Simulation summary

| crystal | symmetry | functional | remark | ballistic conductance per cross-sectional area of the bulk crystal for [1-10] transport at 300 K [×10¹⁵ S/m²] |
|---|---|---|---|---|
| Ni | Fm-3m | RPBE on rescaled PBEsol geometries | not checked against measurements | 1.74 |